Formula, Symmetry, Method, Result
rhombohedral MgCd4Se5, R3m, PET-OMat-S (machine-learned potential), elastic stiffness constant C44 13.50 GPa; Poisson's ratio from the Hill-averaged bulk and shear moduli 0.345; vL (polycrystal) 3.641 km s⁻¹; shear sound speed (polycrystalline) 1.770 km s⁻¹; θD from the mean sound velocity 192.1 K
rhombohedral LiAg3O2, R-3m, GGA-PBEsol, elastic stiffness constant C44 2.16 GPa